Simulation summary

formula & symmetry & system & theory & volume per atom [A^3/atom] \\
\hline
MgBeZn2S4 & R3m & -2.4% uniaxial strain along [1-100] & PET-MAD-S 1.6 (machine-learned potential) & 18.8 \\